Simulation summary

AgBiAsI [P3m1, no. 156], (11-20) surface, film thickness 6.4 Å / WC (remark: doubtful: it includes the strain energy of another functional's geometry) / surface energy γ: 0.45 J/m^2
CsZnF3 [Pm-3m] / DFT (PBEsol) / volume per atom: 14.8 Å³ per atom